Calculated properties

According to r2SCAN on HSE06 geometries, Mo on In's site next to a vacancy of In in bixbyite In2O3 (Ia-3) (charge +1, spin 1/2, on the In site with 6 O at a mean 2.18 Å and the In site with 6 O at a mean 2.19 Å, about C1 symmetry) (remark: this charge is never the stable one) has an integrated spin density summed over all In sites of -0.02 electrons, an integrated spin density summed over all Mo sites of 0.00 electrons and an integrated spin density summed over all O sites of 1.02 electrons.